r²SCAN+rVV10 gives a C atom (in C3H7O2V; bonded to 3 H and C; one of 2 alike) of the adsorbed product of the step O-H* + O-VO(OiPr)2* → (O)2VO(OiPr)* + iPrOH (earlier: VO(OiPr)3 binds at O-H and loses OiPr as iPrOH) on OH-terminated amorphous SiO$_{2}$ (4.1 OH nm⁻²) (adsorption density 0.69 nm⁻²) (remark: one small patch, and a learned potential made the glass; the surface is metastable, as it has a lower form; the product may have lower forms) a bond length C-H of 1.09 Å, a bond length C-C of 1.51 Å and a height above the adsorbate-free surface's top heavy atom of 2.4 Å.
HSE06 ΔSCF on r²SCAN+rVV10 geometries gives an O atom (in a molecule with no bond to the surface; bonded to C; accepting an H bond from N, accepting an H bond from O) of intact adsorbed 2,2,6,6-tetramethyl-3,5-heptanedione (enol) on β-Si$_{3}$N$_{4}$(0001) termination carrying 6.0 NH$_{2}$ + 6.0 NH per nm² (adsorption density 0.67 nm⁻²) (remark: not checked against measurements; less sure, as electrons probably drifted into a level that the hole pulls down) a core-level O 1s binding-energy shift (relative to O bonded to C in gaseous Hthd) of -0.64 eV.
HSE06 on r²SCAN geometries predicts that an ordered alloy with In substituting for 1 of 16 Ge atoms in Ge [Fd$\bar{3}$m] (cell formula Ge$_{15}$In, SG F$\bar{4}$3m, charge 0, shear plane (111), shear direction [11$\bar{2}$], other σ$_{ij}$ = 0) (remark: not checked against measurements; a rough estimate, from a coarse k-mesh; earlier instabilities weren't tested) has an ideal shear strength (estimated at r2SCAN's peak strain) of 5.82 GPa.
r²SCAN on HSE06 geometries gives the (O$_{i}$–W$_{Hf}$) defect complex in ZrHfO$_{4}$ [Pc] (polar orthorhombic phase, Hf and Zr in alternate (001) planes, charge -2, spin 1, about C1 symmetry, nucleus: Hf with 8 O at 2.07 to 2.35 Å, 3.5 Å from the atom with the most spin) (remark: hardly checked against measurements for such a metal; the isotropic part lacks core polarization) an isotropic ¹⁷⁷Hf hyperfine coupling a of 9.79 MHz and an axial ¹⁷⁷Hf hyperfine coupling b (A∥ = a + 2b) of 0.46 MHz.
HSE gives the (N$_{O}$–C$_{O}$) defect complex in monoclinic ZrO$_{2}$ [P2$_{1}$/c] (charge +2, spin 1/2, on the O site with 3 Zr at a mean 2.09 Å and the O site with 3 Zr at a mean 2.09 Å, about C1 symmetry, nucleus: Zr with 6 O at 2.04 to 2.29 Å and 1 C at 2.41 Å, 2.41 Å from the atom with the most spin) (remark: hardly checked against measurements for such a metal; much of the isotropic part may be the PAW potential's error; the isotropic part is numerically unsure by about 3 MHz; the orbital term is left out, and may be large; the isotropic part lacks core polarization) an isotropic ⁹¹Zr hyperfine coupling a of -23.6 MHz.
r²SCAN+rVV10 gives a slab of Pca2_1 Hf$_{0.5}$Zr$_{0.5}$O$_{2}$(111) in contact on both sides with the (111) surface of short-circuited platinum electrodes (6 cation planes thick, ordered alloy, fcc Pt strained to fit the film, abrupt single-domain model, polarization counted from cubic fluorite, polarized from bottom to top, with one O vacancy just under cation plane 3 from the bottom (by its place in the cubic fluorite), on a site that is fourfold in the bulk, one per 45 Å², neutral cell) (remark: not checked against measurements; an electrode reconstructed) a distance from the emptied site to the nearest Zr (after relaxation) of 2.32 Å, a distance from the emptied site to the nearest O (after relaxation) of 2.05 Å and a distance from the emptied site to the nearest Hf (after relaxation) of 2.16 Å.
r²SCAN predicts that the defect complex of As_Si with off-centre C_Ni in orthorhombic NiSi [Pnma] (MnP-type, supercell with 96 lattice sites, 1.97 Å apart after relaxation, sites 2.26 Å apart in the perfect lattice, no host neighbours in common, C next to 3 Si and 1 Ni atoms) (remark: not checked against measurements; may include binding to the vacancy beside C; the interaction reaches far, so further shells and periodic images may matter) has a binding energy (positive if they attract) of -0.053 eV.
r²SCAN with HSE06 band edges gives a N$_{i}$ center in tetragonal HfSiO$_{4}$ [I4$_{1}$/amd] (Δμ$_{i}$ = 0 for all elements, relative to the elemental phases) (remark: a lower state may be missing; not checked against measurements) a formation energy with Fermi level in mid gap of 5.01 eV and a most stable charge with Fermi level in mid gap of -1 e.
HSE06+D3(BJ)//r²SCAN+rVV10 gives a single Pt adatom on monolayer MoS2 under 3% of biaxial tension (remark: the same calculation in r2SCAN+rVV10 missed its lab check on metal adatoms) an adsorption energy from the free atom (negative if bound) of -3.189 eV.
transition-state theory on HSE06-D3(BJ)//r²SCAN+rVV10 predicts that the etch step CH3F(g) → CH3 (on 1 O) + F (on 3 La), with the surface's La-O formed (CH3F breaking its C-F bond) on bare hexagonal La$_{2}$O$_{3}$(0001) (cell area 1.20 nm²) (remark: not checked against measurements) has a log10 of the rate of crossing the barrier in s⁻¹ (from the gas at 1 Torr, per free site, 25 °C) of -29.4, a log10 of the rate of crossing the barrier in s⁻¹ (from the gas at 1 Torr, per free site, 250 °C) of -15.8, a log10 of the rate of crossing the barrier in s⁻¹ (from the gas at 1 Torr, per free site, 600 °C) of -8.3, a log10 of the rate constant of crossing the barrier in s⁻¹ (from the adsorbed state, 25 °C) of -25.8, a log10 of the rate constant of crossing the barrier in s⁻¹ (from the adsorbed state, 250 °C) of -9.7 and a log10 of the rate constant of crossing the barrier in s⁻¹ (from the adsorbed state, 600 °C) of -1.1.
optB88-vdW on rev-vdW-DF2 geometries gives an ordered monolayer of the thiol C6HF5S (R-SH → RS* + ½ H2, R = pentafluorophenyl) on bare (110)-oriented tungsten surface (molecules packed at 4.04 per nm², 2 to a cell) (remark: this kind of calculation missed its lab check; such changes were mostly too negative; noisy by about 0.05 eV) a change in work function on coating of 0.02 eV.
TASK on r²SCAN geometries gives InN (P63mc) with S on 2.78% of the N sites (8.9×10²⁰ cm⁻³) (periodic array of neutral dopants, at the undoped r2SCAN lattice, no spin-orbit coupling) (remark: not checked against measurements) a band velocity relative to the undoped band's (corrected for the array's band folding, at the Fermi surface) of 1, a spectral weight kept by the unfolded band (at the Fermi surface) of 98 %, a share of the band on S (at the Fermi surface) of 1.0 % and a share of the band on the replaced atom before doping (at the Fermi surface) of 1.7 %.
transition-state theory with Eckart tunneling on PW6B95-D3(BJ)//ωB97X-D3(BJ) gives the gas-phase ligand exchange SiH2I2 + Al(N(CH3)2)3 → SiHI2N(CH3)2 + AlH(N(CH3)2)2 (remark: not checked against measurements; part of the path wasn't followed, so the barrier may be higher; a far lower saddle may exist; overstated, as the saddle lies below the reactants) a log10 of the rate constant in cm³ molecule⁻¹ s⁻¹ (100 °C, high-pressure limit) of -14.4, a log10 of the rate constant in cm³ molecule⁻¹ s⁻¹ (200 °C, high-pressure limit) of -14.7, a log10 of the rate constant in cm³ molecule⁻¹ s⁻¹ (300 °C, high-pressure limit) of -14.8 and a log10 of the rate constant in cm³ molecule⁻¹ s⁻¹ (400 °C, high-pressure limit) of -15.0.
LAK on r²SCAN geometries gives an O atom (bonded to 1 Ga and 3 Zn at 1.87 to 2.07 Å) in amorphous Ga-Zn oxide (Ga:Zn = 1:1) (defect-free, quenched sample 7) (remark: such values missed their lab check; a learned potential made the glass) a quadrupole coupling C_Q of ¹⁷O of 2.96 MHz.
r²SCAN+rVV10 predicts that Si+Sn co-substituted ZrO$_{2}$ with the tetragonal P42/nmc structure (cation-site fractions: 3.12% Si, 3.12% Sn) (fully relaxed Zr$_{30}$SiSnO$_{64}$ supercell, one special quasi-random structure) (remark: not checked against measurements) has a shortest edge of the pseudocubic cell of 5.074 Å, a middle edge of the pseudocubic cell of 5.075 Å and a longest edge of the pseudocubic cell of 5.210 Å.
r²SCAN predicts that a Ga atom (bonded to 4 O; 2.39 Å from the defect) at interstitial H (charge -1; as a hydroxyl; nearest metals Ga at 2.4 Å, Zn at 2.5 Å, Zn at 2.5 Å, Ga at 2.6 Å and Ga at 2.7 Å) in non-crystalline Ga-Zn oxide of metal composition Ga:Zn = 5:1 (remark: not checked against measurements; a learned potential made the glass; metals trap two of the electrons; includes a lasting rearrangement of the glass; without the cell's charged background, about 0.2 eV higher per unit of positive charge; with the core hole its sign may differ) has an initial-state Ga 1s binding-energy shift (relative to its element's mean in the defect-free film) of -0.14 eV and an initial-state Ga 1s binding-energy shift (relative to the same atom without the defect) of 0.66 eV.